K2Tl2CrCl6 (C2/m, No. 12) by r²SCAN+U+rVV10 -> Cr 3d-band center vs. VBM (occupied states) -1.71 eV, 3p orbital population per Cl atom (occupied states) 5.6, Cl 3p-band center vs. VBM (occupied states) -3.24 eV
CsRb2Np3S8 (R3m, No. 160) by r²SCAN+rVV10 -> Np 5f-band center vs. VBM (occupied states) -0.92 eV, 3p orbital population per S atom (occupied states) 4.6, S 3p-band center vs. VBM (occupied states) -1.97 eV
Bi6MnTe10 (R-3m, No. 166) by r²SCAN+rVV10 -> Te 5s-band center vs. VBM (occupied states) -10.86 eV, 5p orbital population per Te atom (occupied states) 4.4, Te 5p-band center vs. VBM (occupied states) -2.41 eV
BiAuSeS (R3m, No. 160) by r²SCAN+rVV10 -> Se 4p-band center vs. VBM (occupied states) -2.58 eV, 3p orbital population per S atom (occupied states) 4.7, S 3p-band center vs. VBM (occupied states) -2.96 eV
KGdS2 (R-3m, No. 166) by r²SCAN+rVV10 -> S 3p-band center vs. VBM (occupied states) -1.36 eV
LiTlAgBr3 (P21/m) by r²SCAN+rVV10 -> Br 4p-band center vs. VBM (occupied states) -1.91 eV
TlBaFe2Br8 (P1, No. 1) by r²SCAN+U+rVV10 -> Fe 3d-band center vs. VBM (occupied states) -4.98 eV, 4p orbital population per Br atom (occupied states) 5.5, Br 4p-band center vs. VBM (occupied states) -2.29 eV
Ag2GaSbS4 (Pmn2_1, No. 31) by r2SCAN -> Sb 5s-band center vs. VBM (occupied states) -8.43 eV, 5p orbital population per Sb atom (occupied states) 2.4, 3p orbital population per S atom (occupied states) 4.7, S 3p-band center vs. VBM (occupied states) -2.88 eV
Ba3CuPaS6 (Cc, No. 9) by r²SCAN+rVV10 -> Pa 5f-band center vs. VBM (occupied states) -1.37 eV, 3p orbital population per S atom (occupied states) 4.9, S 3p-band center vs. VBM (occupied states) -2.04 eV
Rb2Sn2Te3 (C2/c, No. 15) by r²SCAN+rVV10 -> Te 5s-band center vs. VBM (occupied states) -10.88 eV, 5p orbital population per Te atom (occupied states) 4.6, Te 5p-band center vs. VBM (occupied states) -2.17 eV
GdZnInTe3 (Cmcm) by r²SCAN+rVV10 -> In 5s-band center vs. VBM (occupied states) -3.49 eV, 5p orbital population per In atom (occupied states) 1.1, 5s orbital population per Te atom (occupied states) 1.8, Te 5s-band center vs. VBM (occupied states) -11.11 eV, 5p orbital population per Te atom (occupied states) 4.6, Te 5p-band center vs. VBM (occupied states) -2.51 eV
Bi2CrSe4Cl (C2/m, No. 12) by r²SCAN+rVV10 -> Se 4p-band center vs. VBM (occupied states) -2.56 eV, 3p orbital population per Cl atom (occupied states) 5.6, Cl 3p-band center vs. VBM (occupied states) -2.67 eV
Ga4HCl6 (Pmn2_1, No. 31) by r²SCAN+rVV10 -> Cl 3p-band center vs. VBM (occupied states) -2.44 eV
K4Sn3Se8 (Ccce, No. 68) by r²SCAN+rVV10 -> Se 4p-band center vs. VBM (occupied states) -1.55 eV
Rb3AcSc2Te6 (C2/m, No. 12) by r²SCAN+rVV10 -> Ac 5f-band center vs. VBM (occupied states) -2.55 eV, 5s orbital population per Te atom (occupied states) 1.8, Te 5s-band center vs. VBM (occupied states) -9.99 eV, 5p orbital population per Te atom (occupied states) 4.8, Te 5p-band center vs. VBM (occupied states) -1.63 eV
BiAuCl6 (P-1, No. 2) by r²SCAN+rVV10 -> Cl 3p-band center vs. VBM (occupied states) -1.65 eV